Simulation summary

Calculations on Pb<sub>2</sub>Rb<sub>2</sub>O<sub>3</sub> in R-3m, no. 166 with r²SCAN yield an electron band mass of 0.47 m0.